{"formula": "amorphous InGaZnO4 of low density (5.53 g/cm³)", "case": "O atom (neighbours Ga at 1.84 Å (which has 4 O), Zn at 1.85 Å (4 O), Zn at 1.96 Å (4 O); H at 2.24 Å; 2.24 Å from the defect) at interstitial H (charge 0; as H on metal; nearest metals Zn at 1.7 Å, Zn at 1.7 Å, Ga at 3.0 Å, Zn at 3.3 Å and In at 3.4 Å)", "xc": "LAK on r2SCAN geometries", "remark": "a learned potential made the glass; the structure isn't a minimum in HSE06; this form is never the stable one in HSE06", "isotropic ¹⁷O hyperfine coupling [MHz]": -67.0, "principal ¹⁷O hyperfine value (smallest in size) [MHz]": -44.0, "principal ¹⁷O hyperfine value (middle in size) [MHz]": -45.0, "principal ¹⁷O hyperfine value (largest in size) [MHz]": -113}
{"formula": "amorphous In-Ga-Zn-O (In:Ga:Zn = 1:3:2)", "case": "O atom (neighbours Ga at 1.87 Å (which has 4 O), Ga at 1.95 Å (5 O), In at 2.25 Å (5 O); H at 2.21 Å; 2.21 Å from the defect) at interstitial H (charge 0; as H on metal; nearest metals Zn at 1.9 Å, In at 2.2 Å, Ga at 2.2 Å, Ga at 3.1 Å and Ga at 3.3 Å)", "xc": "LAK on r2SCAN geometries", "remark": "a learned potential made the glass; the structure isn't a minimum in HSE06; this form is never the stable one in HSE06", "isotropic ¹⁷O hyperfine coupling [MHz]": -48.0, "principal ¹⁷O hyperfine value (smallest in size) [MHz]": -24.5, "principal ¹⁷O hyperfine value (middle in size) [MHz]": -25.1, "principal ¹⁷O hyperfine value (largest in size) [MHz]": -94.4}
{"formula": "am-Ga₂O₃", "case": "O atom (neighbours Ga at 1.82 Å (which has 4 O), Ga at 1.82 Å (4 O); H at 1.94 Å; 1.94 Å from the defect) with the most spin in its sphere at interstitial H (charge 0; as H on metal; nearest metals Ga at 1.8 Å, Ga at 2.5 Å, Ga at 2.5 Å, Ga at 2.8 Å and Ga at 3.0 Å)", "xc": "LAK on r2SCAN geometries", "remark": "a learned potential made the glass; this form is never the stable one in HSE06", "isotropic ¹⁷O hyperfine coupling [MHz]": -83.0, "principal ¹⁷O hyperfine value (smallest in size) [MHz]": -23.0, "principal ¹⁷O hyperfine value (middle in size) [MHz]": -24.0, "principal ¹⁷O hyperfine value (largest in size) [MHz]": -201}
{"formula": "amorphous GaZnO_x (Ga/Zn = 2/1)", "case": "O atom (neighbours Ga at 1.80 Å (which has 4 O), Ga at 1.89 Å (3 O), Zn at 1.95 Å (4 O); 2.62 Å from the defect) at an O vacancy (charge +1; the missing O was bonded to 3 Ga; nearest metals Ga at 1.7 Å, Ga at 2.4 Å, Zn at 3.3 Å, Zn at 3.4 Å and Ga at 3.5 Å)", "xc": "LAK on r2SCAN geometries", "remark": "not checked against measurements; a learned potential made the glass; this form is never the stable one in HSE06", "isotropic ¹⁷O hyperfine coupling [MHz]": -64.4, "principal ¹⁷O hyperfine value (smallest in size) [MHz]": -50.9, "principal ¹⁷O hyperfine value (middle in size) [MHz]": -51.6, "principal ¹⁷O hyperfine value (largest in size) [MHz]": -90.6}
{"formula": "amorphous In-Ga-Zn-O (In:Ga:Zn = 1:4:1)", "case": "O atom (neighbours Ga at 1.81 Å (which has 3 O), Ga at 2.09 Å (5 O), In at 2.09 Å (5 O); 3.63 Å from the defect) at interstitial H (charge 0; as a hydroxyl; nearest metals Ga at 2.1 Å, Ga at 2.4 Å, Zn at 2.4 Å, Ga at 2.6 Å and Ga at 3.3 Å)", "xc": "HSE06 on r2SCAN geometries", "remark": "not checked against measurements; a learned potential made the glass; it may ionize in a larger cell; this form is never the stable one in HSE06", "isotropic ¹⁷O hyperfine coupling [MHz]": -46.8, "principal ¹⁷O hyperfine value (smallest in size) [MHz]": -30.6, "principal ¹⁷O hyperfine value (middle in size) [MHz]": -31.7, "principal ¹⁷O hyperfine value (largest in size) [MHz]": -78.1}
{"formula": "amorphous In-Ga-Zn-O (In:Ga:Zn = 4:2:3)", "case": "O atom (neighbours Ga at 1.87 Å (which has 3 O), Zn at 1.97 Å (4 O), Zn at 2.01 Å (4 O), In at 2.44 Å (6 O); 2.86 Å from the defect) at an O vacancy (charge +1; the missing O was bonded to 1 In, 1 Ga and 1 Zn; nearest metals Ga at 1.7 Å, In at 2.3 Å, Zn at 2.4 Å, In at 2.9 Å and Zn at 3.2 Å)", "xc": "LAK on r2SCAN geometries", "remark": "not checked against measurements; a learned potential made the glass; it may ionize in a larger cell; this form is never the stable one in HSE06", "isotropic ¹⁷O hyperfine coupling [MHz]": -43.2, "principal ¹⁷O hyperfine value (smallest in size) [MHz]": -33.1, "principal ¹⁷O hyperfine value (middle in size) [MHz]": -33.5, "principal ¹⁷O hyperfine value (largest in size) [MHz]": -62.9}
{"formula": "amorphous In-Zn oxide (In:Zn = 1:3)", "case": "O atom (neighbours Zn at 1.90 Å (which has 3 O), Zn at 1.96 Å (4 O), Zn at 2.07 Å (4 O), In at 2.23 Å (6 O); 2.18 Å from the defect) at an O vacancy (charge +1; the missing O was bonded to 1 In and 3 Zn; nearest metals Zn at 1.9 Å, Zn at 2.0 Å, Zn at 2.1 Å, In at 2.2 Å and Zn at 3.1 Å)", "xc": "LAK on r2SCAN geometries", "remark": "not checked against measurements; a learned potential made the glass; it may ionize in a larger cell; this form is never the stable one in HSE06", "isotropic ¹⁷O hyperfine coupling [MHz]": -40.5, "principal ¹⁷O hyperfine value (smallest in size) [MHz]": -30.8, "principal ¹⁷O hyperfine value (middle in size) [MHz]": -31.0, "principal ¹⁷O hyperfine value (largest in size) [MHz]": -59.6}
{"formula": "amorphous In-Ga-Zn-O (In:Ga:Zn = 10:1:1)", "case": "O atom (neighbours Ga at 1.87 Å (which has 4 O), In at 2.07 Å (5 O), In at 2.09 Å (3 O); 3.29 Å from the defect) at an O vacancy (charge +1; the missing O was bonded to 3 In; nearest metals In at 1.7 Å, In at 2.2 Å, In at 2.3 Å, In at 3.2 Å and In at 3.6 Å)", "xc": "LAK on r2SCAN geometries", "remark": "not checked against measurements; a learned potential made the glass; this form is never the stable one in HSE06", "isotropic ¹⁷O hyperfine coupling [MHz]": -35.4, "principal ¹⁷O hyperfine value (smallest in size) [MHz]": -25.9, "principal ¹⁷O hyperfine value (middle in size) [MHz]": -26.2, "principal ¹⁷O hyperfine value (largest in size) [MHz]": -54.1}
{"formula": "amorphous InGaO_x (In/Ga = 1/1)", "case": "O atom (neighbours Ga at 1.87 Å (which has 4 O), In at 2.14 Å (5 O), In at 2.14 Å (4 O); 2.34 Å from the defect) at an O vacancy (charge +1; the missing O was bonded to 2 In and 1 Ga; nearest metals Ga at 1.7 Å, In at 1.9 Å, In at 2.7 Å, Ga at 3.1 Å and Ga at 3.3 Å)", "xc": "HSE06 on r2SCAN geometries", "remark": "not checked against measurements; a learned potential made the glass; this form is never the stable one in HSE06", "isotropic ¹⁷O hyperfine coupling [MHz]": -46.7, "principal ¹⁷O hyperfine value (smallest in size) [MHz]": -33.6, "principal ¹⁷O hyperfine value (middle in size) [MHz]": -34.0, "principal ¹⁷O hyperfine value (largest in size) [MHz]": -72.4}
{"formula": "amorphous In-Ga-Zn oxide (In:Ga:Zn = 1:1:2)", "case": "O atom (neighbours Zn at 1.95 Å (which has 4 O), Zn at 1.98 Å (5 O), In at 2.16 Å (6 O), Zn at 2.17 Å (5 O); H at 2.28 Å; 2.28 Å from the defect) at interstitial H (charge 0; as H on metal; nearest metals Zn at 1.7 Å, Zn at 2.3 Å, In at 2.7 Å, Ga at 2.7 Å and Zn at 3.0 Å)", "xc": "r2SCAN", "remark": "a learned potential made the glass; this form is never the stable one in HSE06", "isotropic ¹⁷O hyperfine coupling [MHz]": -39.0, "principal ¹⁷O hyperfine value (smallest in size) [MHz]": -10.0, "principal ¹⁷O hyperfine value (middle in size) [MHz]": -11.0, "principal ¹⁷O hyperfine value (largest in size) [MHz]": -96.0}
{"formula": "amorphous In-Zn oxide (In:Zn = 1:2)", "case": "O atom (neighbours Zn at 2.03 Å (which has 5 O), In at 2.15 Å (6 O), Zn at 2.17 Å (5 O), In at 2.20 Å (5 O); 2.46 Å from the defect) at interstitial H (charge 0; as H on metal; nearest metals Zn at 2.2 Å, In at 2.5 Å, In at 2.6 Å, In at 2.9 Å and Zn at 3.0 Å)", "xc": "HSE06 on r2SCAN geometries", "remark": "a learned potential made the glass; the structure isn't a minimum in HSE06; this form is never the stable one in HSE06", "isotropic ¹⁷O hyperfine coupling [MHz]": -13.6, "principal ¹⁷O hyperfine value (smallest in size) [MHz]": -0.3, "principal ¹⁷O hyperfine value (middle in size) [MHz]": -0.4, "principal ¹⁷O hyperfine value (largest in size) [MHz]": -40.1}
{"formula": "amorphous In-Ga-Zn-O (In:Ga:Zn = 1:2:1)", "case": "O atom (neighbours Ga at 1.81 Å (which has 3 O), Zn at 1.98 Å (4 O), In at 2.12 Å (5 O); 2.99 Å from the defect) at an O vacancy (charge +1; the missing O was bonded to 1 In, 2 Ga and 1 Zn; nearest metals Ga at 1.8 Å, In at 1.9 Å, Ga at 2.1 Å, Zn at 2.5 Å and Zn at 3.5 Å)", "xc": "r2SCAN", "remark": "not checked against measurements; a learned potential made the glass; this form is never the stable one in HSE06", "isotropic ¹⁷O hyperfine coupling [MHz]": -36.6, "principal ¹⁷O hyperfine value (smallest in size) [MHz]": -22.6, "principal ¹⁷O hyperfine value (middle in size) [MHz]": -23.0, "principal ¹⁷O hyperfine value (largest in size) [MHz]": -64.3}
{"formula": "amorphous In-Ga-Zn-O (In:Ga:Zn = 1:3:6)", "case": "O atom (neighbours Ga at 1.85 Å (which has 4 O), Ga at 1.86 Å (3 O), Zn at 1.89 Å (4 O); 3.05 Å from the defect) at an O vacancy holding one H (charge 0; as H on metal; the missing O was bonded to 2 Ga and 2 Zn; nearest metals Zn at 1.8 Å, Zn at 2.2 Å, Ga at 2.7 Å, Ga at 3.1 Å and Ga at 3.4 Å)", "xc": "HSE06 on r2SCAN geometries", "remark": "not checked against measurements; a learned potential made the glass; this form is never the stable one in HSE06", "isotropic ¹⁷O hyperfine coupling [MHz]": -87.0, "principal ¹⁷O hyperfine value (smallest in size) [MHz]": -75.0, "principal ¹⁷O hyperfine value (middle in size) [MHz]": -75.0, "principal ¹⁷O hyperfine value (largest in size) [MHz]": -111}
{"formula": "amorphous InGaO_x (In/Ga = 1/2)", "case": "O atom (neighbours Ga at 1.83 Å (which has 4 O), In at 2.09 Å (4 O), Ga at 2.11 Å (5 O); 2.02 Å from the defect) at an O vacancy (charge +1; the missing O was bonded to 1 In and 2 Ga; nearest metals In at 1.9 Å, Ga at 1.9 Å, Ga at 2.3 Å, Ga at 3.1 Å and Ga at 3.7 Å)", "xc": "r2SCAN", "remark": "not checked against measurements; a learned potential made the glass; this form is never the stable one in HSE06", "isotropic ¹⁷O hyperfine coupling [MHz]": -62.0, "principal ¹⁷O hyperfine value (smallest in size) [MHz]": -50.2, "principal ¹⁷O hyperfine value (middle in size) [MHz]": -50.8, "principal ¹⁷O hyperfine value (largest in size) [MHz]": -85.2}
{"formula": "amorphous InZnO_x (In/Zn = 1/1)", "case": "O atom (neighbours Zn at 2.03 Å (which has 4 O), In at 2.09 Å (5 O), In at 2.23 Å (6 O); 2.93 Å from the defect) at an O vacancy (charge +1; the missing O was bonded to 3 In; nearest metals In at 1.9 Å, In at 2.1 Å, In at 2.7 Å, Zn at 3.0 Å and Zn at 3.3 Å)", "xc": "LAK on r2SCAN geometries", "remark": "not checked against measurements; a learned potential made the glass; this form is never the stable one in HSE06", "isotropic ¹⁷O hyperfine coupling [MHz]": -37.9, "principal ¹⁷O hyperfine value (smallest in size) [MHz]": -25.1, "principal ¹⁷O hyperfine value (middle in size) [MHz]": -25.6, "principal ¹⁷O hyperfine value (largest in size) [MHz]": -62.9}
{"formula": "amorphous In-Ga-Zn-O (In:Ga:Zn = 1:1:4)", "case": "O atom (neighbours Ga at 1.84 Å (which has 3 O), Ga at 1.86 Å (4 O), Zn at 2.03 Å (4 O); 2.85 Å from the defect) at an O vacancy (charge +1; the missing O was bonded to 2 Ga and 2 Zn; nearest metals Ga at 1.8 Å, Ga at 1.9 Å, Zn at 2.5 Å, Zn at 2.7 Å and Zn at 3.3 Å)", "xc": "LAK on r2SCAN geometries", "remark": "not checked against measurements; a learned potential made the glass; it may ionize in a larger cell; this form is never the stable one in HSE06", "isotropic ¹⁷O hyperfine coupling [MHz]": -54.6, "principal ¹⁷O hyperfine value (smallest in size) [MHz]": -46.6, "principal ¹⁷O hyperfine value (middle in size) [MHz]": -46.8, "principal ¹⁷O hyperfine value (largest in size) [MHz]": -70.4}
{"formula": "amorphous In-Ga-Zn-O (In:Ga:Zn = 5:1:6)", "case": "O atom (neighbours Ga at 1.96 Å (which has 4 O), Zn at 2.00 Å (4 O), In at 2.23 Å (6 O); H at 1.94 Å; 1.94 Å from the defect) with the most spin in its sphere at interstitial H (charge 0; as H on metal; nearest metals Ga at 1.8 Å, Zn at 2.6 Å, Zn at 2.7 Å, Ga at 2.7 Å and In at 3.1 Å)", "xc": "LAK on r2SCAN geometries", "remark": "a learned potential made the glass; this form is never the stable one in HSE06", "isotropic ¹⁷O hyperfine coupling [MHz]": -98.0, "principal ¹⁷O hyperfine value (smallest in size) [MHz]": -41.0, "principal ¹⁷O hyperfine value (middle in size) [MHz]": -43.0, "principal ¹⁷O hyperfine value (largest in size) [MHz]": -211}
{"formula": "amorphous InZnO_x (In/Zn = 2/1)", "case": "O atom (neighbours Zn at 1.95 Å (which has 4 O), In at 2.15 Å (6 O), In at 2.22 Å (4 O), In at 2.23 Å (6 O); 3.39 Å from the defect) at an O vacancy (charge +1; the missing O was bonded to 4 In; nearest metals In at 2.0 Å, In at 2.3 Å, In at 2.4 Å, In at 2.8 Å and Zn at 3.7 Å)", "xc": "LAK on r2SCAN geometries", "remark": "not checked against measurements; a learned potential made the glass; the structure isn't a minimum in HSE06; it may ionize in a larger cell; this form is never the stable one in HSE06", "isotropic ¹⁷O hyperfine coupling [MHz]": -31.6, "principal ¹⁷O hyperfine value (smallest in size) [MHz]": -24.0, "principal ¹⁷O hyperfine value (middle in size) [MHz]": -24.1, "principal ¹⁷O hyperfine value (largest in size) [MHz]": -46.6}
{"formula": "amorphous GaZnO_x (Ga/Zn = 1/1)", "case": "O atom (neighbours Ga at 1.84 Å (which has 4 O), Ga at 1.86 Å (3 O), Zn at 2.02 Å (4 O); 3.1 Å from the defect) at an O vacancy (charge +1; the missing O was bonded to 2 Ga and 1 Zn; nearest metals Ga at 1.7 Å, Ga at 2.9 Å, Zn at 3.0 Å, Ga at 3.0 Å and Ga at 3.7 Å)", "xc": "r2SCAN", "remark": "not checked against measurements; a learned potential made the glass; this form is never the stable one in HSE06", "isotropic ¹⁷O hyperfine coupling [MHz]": -74.6, "principal ¹⁷O hyperfine value (smallest in size) [MHz]": -63.8, "principal ¹⁷O hyperfine value (middle in size) [MHz]": -64.2, "principal ¹⁷O hyperfine value (largest in size) [MHz]": -95.8}
{"formula": "amorphous In-Ga-Zn-O (In:Ga:Zn = 3:1:1)", "case": "O atom (neighbours Zn at 2.01 Å (which has 4 O), In at 2.15 Å (5 O), Zn at 2.22 Å (4 O), In at 2.22 Å (4 O); 3.47 Å from the defect) at an O vacancy (charge +1; the missing O was bonded to 4 In; nearest metals In at 2.1 Å, In at 2.2 Å, In at 2.5 Å, In at 2.6 Å and In at 3.6 Å)", "xc": "LAK on r2SCAN geometries", "remark": "not checked against measurements; a learned potential made the glass; the structure isn't a minimum in HSE06; this form is never the stable one in HSE06", "isotropic ¹⁷O hyperfine coupling [MHz]": -82.0, "principal ¹⁷O hyperfine value (smallest in size) [MHz]": -65.0, "principal ¹⁷O hyperfine value (middle in size) [MHz]": -65.0, "principal ¹⁷O hyperfine value (largest in size) [MHz]": -115}
{"formula": "amorphous InGaO_x (In/Ga = 3/1)", "case": "O atom (neighbours Ga at 1.81 Å (which has 3 O), In at 2.11 Å (5 O), In at 2.15 Å (6 O); 2.98 Å from the defect) at an O vacancy (charge +1; the missing O was bonded to 2 In and 2 Ga; nearest metals Ga at 1.8 Å, Ga at 2.2 Å, In at 2.5 Å, In at 2.6 Å and In at 3.6 Å)", "xc": "r2SCAN", "remark": "not checked against measurements; a learned potential made the glass; it may ionize in a larger cell; this form is never the stable one in HSE06", "isotropic ¹⁷O hyperfine coupling [MHz]": -61.8, "principal ¹⁷O hyperfine value (smallest in size) [MHz]": -53.3, "principal ¹⁷O hyperfine value (middle in size) [MHz]": -53.6, "principal ¹⁷O hyperfine value (largest in size) [MHz]": -78.5}
{"formula": "amorphous GaZnO_x (Ga/Zn = 5/1)", "case": "O atom (neighbours Ga at 1.83 Å (which has 4 O), Zn at 1.91 Å (4 O), Ga at 1.91 Å (4 O); 2.11 Å from the defect) at an O vacancy (charge +1; the missing O was bonded to 2 Ga and 1 Zn; nearest metals Ga at 1.6 Å, Ga at 1.7 Å, Zn at 2.2 Å, Ga at 2.9 Å and Ga at 3.2 Å)", "xc": "LAK on r2SCAN geometries", "remark": "not checked against measurements; a learned potential made the glass; this form is never the stable one in HSE06", "isotropic ¹⁷O hyperfine coupling [MHz]": -92.0, "principal ¹⁷O hyperfine value (smallest in size) [MHz]": -84.0, "principal ¹⁷O hyperfine value (middle in size) [MHz]": -84.0, "principal ¹⁷O hyperfine value (largest in size) [MHz]": -108}
{"formula": "amorphous In-Ga oxide (In:Ga = 1:5)", "case": "O atom (neighbours Ga at 1.83 Å (which has 3 O), Ga at 1.91 Å (5 O), Ga at 1.93 Å (5 O); 2.63 Å from the defect) at an O vacancy (charge +1; the missing O was bonded to 4 Ga; nearest metals Ga at 1.9 Å, Ga at 2.2 Å, Ga at 2.3 Å, Ga at 2.4 Å and Ga at 3.5 Å)", "xc": "LAK on r2SCAN geometries", "remark": "not checked against measurements; a learned potential made the glass; it may ionize in a larger cell; this form is never the stable one in HSE06", "isotropic ¹⁷O hyperfine coupling [MHz]": -78.0, "principal ¹⁷O hyperfine value (smallest in size) [MHz]": -68.0, "principal ¹⁷O hyperfine value (middle in size) [MHz]": -69.0, "principal ¹⁷O hyperfine value (largest in size) [MHz]": -96.0}